Computed values

tetragonal BaFe$_2$CmO$_5$ (space group No. 123) | HSE06 | calculated band gap 1.5 eV